Crystal & System & Functional & Remark & Result \\
\hline
clean W(110) & reaction HfCpCl3 → Hf(C5H5)Cl2* + Cl* (HfCpCl3 = trichloro(cyclopentadienyl)hafnium) at a full inhibitor layer of bis(dimethylamino)dimethylsilane (bound by SiMe2(NMe2)2 → SiC4H12N* + C2H6N*; 1.3 per nm²), 1.48 nm² cell, gas at 10 Pa & transition-state theory on r2SCAN+rVV10 & not checked against measurements; the product can fall back, so it assumes a further step that takes 1 s; with estimated vibrations & log10 of the net rate per site in s⁻¹, ignoring competing reactions (150 °C) -21.3; log10 of the net rate per site in s⁻¹, ignoring competing reactions (250 °C) -20.1; log10 of the net rate per site in s⁻¹, ignoring competing reactions (350 °C) -19.2 \\
a-Si$_3$N$_4$ with 4.3 NH$_2$/nm² and 4.3 NH/nm² & reaction Mo(CO)6 → MoC6O6(NH2)* (in which the surface's Si-N bond parts, with what it took from the surface in brackets) at a full inhibitor layer of benzenethiol (bound by PhSH + NH2* → C6H5S* + NH3; 3.4 per nm²), less one molecule per cell,, 1.16 nm² cell, gas at 10 Pa & transition-state theory on r2SCAN+rVV10 & not checked against measurements; its edge-sharing tetrahedra may be unusually reactive; one patch of a glass that a learned potential made; the product can fall back, so it assumes a further step that takes 1 s; the slab has a lower form; with estimated vibrations & log10 of the net rate per site in s⁻¹, ignoring competing reactions (150 °C) -14.0; log10 of the net rate per site in s⁻¹, ignoring competing reactions (250 °C) -11.4; log10 of the net rate per site in s⁻¹, ignoring competing reactions (350 °C) -10.6 \\
clean Ru(0001) & reaction RuO4 → RuO3* + O* at a full inhibitor layer of isopropanol (bound by iPrOH → C3H7O* + ½ H2; 3.8 per nm²), less one molecule per cell,, 1.57 nm² cell, gas at 10 Pa & transition-state theory on rev-vdW-DF2//r2SCAN+rVV10 & not checked against measurements; an unconfirmed saddle; its electronic state is in doubt; with estimated vibrations & log10 of the net rate per site in s⁻¹, ignoring competing reactions (150 °C) 4.3; log10 of the net rate per site in s⁻¹, ignoring competing reactions (250 °C) 4.3; log10 of the net rate per site in s⁻¹, ignoring competing reactions (350 °C) 4.2 \\
amorphous Al2O3 with 7.2 OH per nm² & reaction [C4H9O3P]H* + MoOCl4 → [C4H9O3P]MoOCl3* + HCl at a full inhibitor layer of butylphosphonic acid (bound by BuPO3H2 + OH* → PC4H10O3* + H2O; 5.4 per nm²), less one molecule per cell,, 1.11 nm² cell, gas at 10 Pa & transition-state theory on HSE06-D3(BJ)//r2SCAN+rVV10 & not checked against measurements; a chelated product may be lower; one patch of a glass that a learned potential made; the reference layer relaxed to a lower form; the slab has a lower form; with estimated vibrations & log10 of the net rate per site in s⁻¹, ignoring competing reactions (250 °C) -3.7; log10 of the net rate per site in s⁻¹, ignoring competing reactions (400 °C) -3.1; log10 of the net rate per site in s⁻¹, ignoring competing reactions (550 °C) -2.6 \\
amorphous TiO$_2$ with 4.1 OH/nm² & reaction MoO2(acac)2 → MoO2(acac)* + acac* (MoO2(acac)2 = bis(acetylacetonato)dioxomolybdenum), 1.46 nm² cell, gas at 10 Pa & transition-state theory on HSE06-D3(BJ)//r2SCAN+rVV10 & r2SCAN+rVV10 missed its lab check on sticking probabilities; a higher saddle may lie on the way; a lower, reacted state exists; an unconfirmed saddle; an upper limit; crowded by its periodic images; one patch of a glass that a learned potential made; the product can fall back, so it assumes a further step that takes 1 s & log10 of the net rate per site in s⁻¹, ignoring competing reactions (150 °C) 2.2; log10 of the net rate per site in s⁻¹, ignoring competing reactions (250 °C) 1.6; log10 of the net rate per site in s⁻¹, ignoring competing reactions (350 °C) -0.4; log10 of the net rate per site in s⁻¹, ignoring competing reactions (450 °C) -2.8 \\
clean Mo(110) & reaction Si(OH)(OtBu)3 → Si(OH)(OtBu)2* + OtBu* (Si(OH)(OtBu)3 = tris(tert-butoxy)(hydroxy)silane), 1.12 nm² cell, gas at 10 Pa & transition-state theory on r2SCAN+rVV10 & this method missed its lab check on sticking probabilities; crowded by its periodic images; the adsorbed molecule has a nearly broken bond; with estimated vibrations & log10 of the net rate per site in s⁻¹, ignoring competing reactions (150 °C) 4.2; log10 of the net rate per site in s⁻¹, ignoring competing reactions (250 °C) 4.2; log10 of the net rate per site in s⁻¹, ignoring competing reactions (350 °C) 4.1; log10 of the net rate per site in s⁻¹, ignoring competing reactions (450 °C) 4.1 \\
Si$_{0.5}$Ge$_{0.5}$(100)-(2×1) with the dangling bond of each dimer atom saturated by one H & reaction Si-H* + Ge2H6 → Si-GeH2(GeH3)* + H2, 1.22 nm² cell, gas at 10 Pa & transition-state theory on HSE06-D3(BJ)//r2SCAN+rVV10 & r2SCAN+rVV10 missed its lab check on sticking probabilities; one random arrangement of the alloy; with estimated vibrations & log10 of the net rate per site in s⁻¹, ignoring competing reactions (150 °C) -18.6; log10 of the net rate per site in s⁻¹, ignoring competing reactions (250 °C) -14.9; log10 of the net rate per site in s⁻¹, ignoring competing reactions (350 °C) -12.4; log10 of the net rate per site in s⁻¹, ignoring competing reactions (450 °C) -10.5 \\
bare Co(0001) & reaction C6H17N2Si* + H2O → SiMe2(NMe2)2 + OH* at a full inhibitor layer of bis(dimethylamino)dimethylsilane (bound by SiMe2(NMe2)2 → SiC6H17N2* + ½ H2; 0.7 per nm²), 1.47 nm² cell, gas at 10 Pa & transition-state theory on rev-vdW-DF2//r2SCAN+rVV10 & r2SCAN+rVV10 missed its lab check on layers' densities and losses & log10 of the net rate per site in s⁻¹, ignoring competing reactions (150 °C) -6.3; log10 of the net rate per site in s⁻¹, ignoring competing reactions (250 °C) -4.9; log10 of the net rate per site in s⁻¹, ignoring competing reactions (350 °C) -4.0; log10 of the net rate per site in s⁻¹, ignoring competing reactions (450 °C) -3.3 \\
pristine TiN(100) & reaction Ru(EtCp)(dmpd) → Ru(EtCp)* + dmpd* (Ru(EtCp)(dmpd) = (2,4-dimethylpentadienyl)(ethylcyclopentadienyl)ruthenium) at a full inhibitor layer of pyridine (bound by pyridine → C5H4N* + ½ H2; 4.5 per nm²), 1.78 nm² cell, gas at 10 Pa & transition-state theory on optB88-vdW//r2SCAN+rVV10 & not checked against measurements; from a constrained structure, not a true saddle; its electronic state is in doubt; the final products' energy is unknown; with estimated vibrations & log10 of the net rate per site in s⁻¹, ignoring competing reactions (150 °C) -99.0; log10 of the net rate per site in s⁻¹, ignoring competing reactions (250 °C) -80.4; log10 of the net rate per site in s⁻¹, ignoring competing reactions (350 °C) -67.7 \\
Ru(0001) surface covered by disordered RuO$_2$ with 3.8 OH/nm² (Ru native-oxide model) & reaction Ru(tmm)(CO)3 → Ru(tmm)(CO)2* + CO (Ru(tmm)(CO)3 = tricarbonyl(trimethylenemethane)ruthenium) at a full inhibitor layer of acetic acid (bound by AcOH + OH* → C2H3O2* + H2O; 3.8 per nm²), 1.57 nm² cell, gas at 10 Pa & transition-state theory on r2SCAN+rVV10 & not checked against measurements; from a constrained structure, not a true saddle; one patch of a glass that a learned potential made; the true top may be higher; with estimated vibrations & log10 of the net rate per site in s⁻¹, ignoring competing reactions (150 °C) -10.2; log10 of the net rate per site in s⁻¹, ignoring competing reactions (250 °C) -8.5; log10 of the net rate per site in s⁻¹, ignoring competing reactions (350 °C) -7.3 \\
amorphous SiO$_2$ with 4.1 OH/nm² & reaction [C4H12NSi]* + Ru(chd)(CO)3 → [C4H12NSi]Ru(chd)(CO)2* + CO (Ru(chd)(CO)3 = tricarbonyl(1,3-cyclohexadiene)ruthenium) at a full inhibitor layer of bis(dimethylamino)dimethylsilane (bound by SiMe2(NMe2)2 + H* → SiC4H12N* + C2H7N; 2.1 per nm²), 1.45 nm² cell, gas at 10 Pa & transition-state theory on r2SCAN+rVV10 & not checked against measurements; an unconfirmed saddle; one patch of a glass that a learned potential made; the separated products may be too high; the slab has a lower form; with estimated vibrations & log10 of the net rate per site in s⁻¹, ignoring competing reactions (150 °C) -15.6; log10 of the net rate per site in s⁻¹, ignoring competing reactions (250 °C) -12.6; log10 of the net rate per site in s⁻¹, ignoring competing reactions (350 °C) -10.6 \\
monoclinic ZrO$_2$($\bar{1}$11), hydroxylated (4.5 bridging OH per nm²) & reaction [C2H3O2]* + Ru(tmm)(CO)3 → [C2H3O2]Ru(tmm)(CO)2* + CO (Ru(tmm)(CO)3 = tricarbonyl(trimethylenemethane)ruthenium) at a full inhibitor layer of acetic acid (bound by AcOH + OH* → C2H3O2* + H2O; 4.5 per nm²), 1.33 nm² cell, gas at 10 Pa & transition-state theory on optB88-vdW//r2SCAN+rVV10 & not checked against measurements; with estimated vibrations & log10 of the net rate per site in s⁻¹, ignoring competing reactions (150 °C) -15.1; log10 of the net rate per site in s⁻¹, ignoring competing reactions (250 °C) -12.4; log10 of the net rate per site in s⁻¹, ignoring competing reactions (350 °C) -10.5 \\
amorphous HfO$_2$ with 6.7 OH/nm² & reaction BuCCH → C6H9* + H* (by C-H scission; BuCCH = 1-hexyne), 1.19 nm² cell, gas at 10 Pa & transition-state theory on rev-vdW-DF2//r2SCAN+rVV10 & this method missed its lab check on sticking probabilities; one patch of a glass that a learned potential made; the product can fall back, so it assumes a further step that takes 1 s; with estimated vibrations & log10 of the net rate per site in s⁻¹, ignoring competing reactions (150 °C) -15.0; log10 of the net rate per site in s⁻¹, ignoring competing reactions (250 °C) -15.0; log10 of the net rate per site in s⁻¹, ignoring competing reactions (350 °C) -15.0; log10 of the net rate per site in s⁻¹, ignoring competing reactions (450 °C) -14.9 \\
clean Cu(111) & reaction Hf(NMe2)4 → Hf(NMe2)3* + NMe2* (Hf(NMe2)4 = tetrakis(dimethylamido)hafnium) at a full inhibitor layer of methanethiol (bound by MeSH → CH3S* + ½ H2; 6.1 per nm²), 1.48 nm² cell, gas at 10 Pa & transition-state theory on optB88-vdW//r2SCAN+rVV10 & not checked against measurements; a product has no bond to the surface, and might desorb; a surface atom is drawn up, over an unknown barrier; an unconfirmed saddle; other bonds change too; the product can fall back, so it assumes a further step that takes 1 s; with estimated vibrations & log10 of the net rate per site in s⁻¹, ignoring competing reactions (150 °C) -27.1; log10 of the net rate per site in s⁻¹, ignoring competing reactions (250 °C) -25.5; log10 of the net rate per site in s⁻¹, ignoring competing reactions (350 °C) -24.3 \\
Cu2O(100) with 5.6 bridging OH per nm² (a model of copper's native oxide), carrying the product of O-H* + RuO4 → O-RuO3(OH)* & reaction RuO3(OH)* + H2 → RuHO3* + H2O, 1.43 nm² cell, gas at 10 Pa & transition-state theory on r2SCAN+rVV10 & not checked against measurements; a higher saddle may lie on the way; a lower path may exist; a spin crossing wasn't calculated; its electronic state is in doubt; the precursor's own reaction is doubtful; with estimated vibrations & log10 of the net rate per site in s⁻¹, ignoring competing reactions (150 °C) -10.3; log10 of the net rate per site in s⁻¹, ignoring competing reactions (250 °C) -7.8; log10 of the net rate per site in s⁻¹, ignoring competing reactions (350 °C) -6.1; log10 of the net rate per site in s⁻¹, ignoring competing reactions (450 °C) -4.8 \\
amorphous MoO$_3$ slab with a surface OH density of 4.1 per nm², modeling the native oxide on molybdenum & reaction O-H* + MoO2Cl2 → O-MoO2Cl* + HCl at a full inhibitor layer of aniline (bound by aniline + OH* → C6H6N* + H2O; 2.7 per nm²), 1.46 nm² cell, gas at 10 Pa & transition-state theory on HSE06-D3(BJ)//r2SCAN+rVV10 & not checked against measurements; from a constrained structure, not a true saddle; one patch of a glass that a learned potential made; with estimated vibrations & log10 of the net rate per site in s⁻¹, ignoring competing reactions (250 °C) -1.4; log10 of the net rate per site in s⁻¹, ignoring competing reactions (400 °C) -1.4; log10 of the net rate per site in s⁻¹, ignoring competing reactions (550 °C) -1.3 \\
amorphous Ta$_2$O$_5$ with 4.7 OH/nm² & reaction O-H* + HfCl4 → O-HfCl3* + HCl at a full inhibitor layer of bis(dimethylamino)dimethylsilane (bound by SiMe2(NMe2)2 + H* → SiC4H12N* + C2H7N; 3.1 per nm²), less one molecule per cell,, 1.27 nm² cell, gas at 10 Pa & transition-state theory on optB88-vdW//r2SCAN+rVV10 & not checked against measurements; one patch of a glass that a learned potential made; other bonds change too; the slab has a lower form; with estimated vibrations & log10 of the net rate per site in s⁻¹, ignoring competing reactions (150 °C) 3.9; log10 of the net rate per site in s⁻¹, ignoring competing reactions (250 °C) 3.3; log10 of the net rate per site in s⁻¹, ignoring competing reactions (350 °C) 2.7 \\